Computed values

DFT-r2SCAN run on monoclinic CuAs2 [P21/c, no. 14], (100) slab, terminated by Cu over As finished: mean tensile surface stress (τ11 + τ22)/2 = -0.4 N/m
DFT-HSE06 run on zinc-blende gallium arsenide, Be_Ga-O_As pair (remark: the host may rearrange around Be_Ga–O_As(-2); shallow levels aren't counted) finished: most negative stable charge state = -2 e
r2SCAN with HSE06 band edges run on monoclinic AlNbO4 [C2/m], Si on Al's site, in the growth that favours it most (remark: further charges may be stable) finished: energy of formation for net charge +1 with the electron chemical potential at the VBM = -3.10 eV, energy of formation for net charge 0 with the electron chemical potential at the VBM = 1.30 eV
DFT-r2SCAN run on La2Mn3Cu9P7 [P-6], (11-20) surface, ending in P over CuP finished: vacuum work function = 4.21 eV
r2SCAN with HSE06 band edges run on orthorhombic ZnCd2S3 [Imm2, no. 44], V_Zn (remark: further charges may be stable) finished: emission FWHM at 300 K for electron capture in charge state -1 = 0.39 eV
r2SCAN with HSE06 band edges run on monoclinic AlScLa2O6 [P21/c, no. 14], V_O, 4e site, x = 0.19, y = 0.01, z = 0.26, in the growth limit that most favours the defect finished: midgap formation energy = -0.24 eV
r2SCAN+rVV10 run on triclinic NaEu(C2O4)(SO3)·3H2O [P-1, no. 2], (001) slab, terminated by C over OH, from the bulk band edges finished: VBM depth below vacuum = 4.00 eV
DFT-HSE06 run on cubic IrPS [P213, no. 198], F_S finished: (1+/0) CTL above the VBM = 1.92 eV, (1+/0) CTL below the CBM = 0.79 eV, (0/1−) CTL above the VBM = 2.32 eV, (0/1−) CTL below the CBM = 0.39 eV
PBE0 run on monoclinic HfO2 [P21/c], N on O's site next to interstitial Li finished: (3+/2+) CTL above the VBM = 1.81 eV, (2+/0) CTL above the VBM = 1.82 eV
r2SCAN+rVV10 with HSE06 band edges run on rhombohedral NdKS2 [R-3m, no. 166], Cl_S (remark: 4f levels left out) finished: (1+/0) CTL above the VBM = 3.07 eV, (1+/0) CTL below the CBM = 0.06 eV
r2SCAN with HSE06 band edges run on orthorhombic KNb3O8 (potassium triniobate) [Cmcm, no. 63], Mo_Nb, crystallographic site 8f, atomic coordinates (0, 0.37, 0.06) (remark: Its formation energy is below zero at every Fermi level, so either the crystal takes up this defect in bulk, or a competing phase that would limit it isn't listed) finished: zero-phonon energy for hole capture at a centre of charge 0 = 3.13 eV, Franck–Condon shift for hole capture at charge 0 = 0.78 eV, mean phonon energy of the q → q + 1 hole-capture transition with q = 0 = 86 meV, lower bound on the Huang–Rhys factor S for hole capture in charge state 0 = 9.1, classical NMP hole-capture barrier (initial charge state 0) = 1.76 eV, peak emission energy Eem for hole capture at charge 0 (if radiative) = 2.35 eV
r2SCAN+rVV10 run on ZnTe1−xSex (x = 0.111) [F-43m, no. 216], configurationally random alloy finished: mean separation between nearest-neighbor zinc and tellurium atoms = 2.63 Å, mean separation between nearest-neighbor zinc and selenium atoms = 2.49 Å
r2SCAN+rVV10 with HSE06 band edges run on rhombohedral SnSb2Te4 [R-3m, no. 166], V_Sb finished: (0/1−) CTL above the VBM = 0.00 eV, (0/1−) CTL below the CBM = 0.46 eV, (1−/2−) CTL above the VBM = 0.00 eV, (1−/2−) CTL below the CBM = 0.45 eV, (2−/3−) CTL above the VBM = 0.01 eV, (2−/3−) CTL below the CBM = 0.45 eV
r2SCAN+rVV10 with HSE06 band edges run on CdIn4As4Se [R3m], interstitial H, in the growth that favours it most finished: energy of formation for net charge +1 with the electron chemical potential at the VBM = 1.02 eV, energy of formation for net charge 0 with the electron chemical potential at the VBM = 1.45 eV, energy of formation for net charge -1 with the electron chemical potential at the VBM = 2.68 eV
r2SCAN+rVV10 run on rhombohedral AcSAt [R-3m, no. 166] finished: exfoliation energy = 11.9 meV Å⁻², E_exfol/atom = 41 meV per atom, monolayer ionization energy = 6.47 eV
DFT-HSE06 run on chalcopyrite silver gallium selenide, Sr_Ag (remark: further charges may be stable) finished: (1+/0) CTL above the VBM = 1.39 eV, (1+/0) CTL below the CBM = 0.01 eV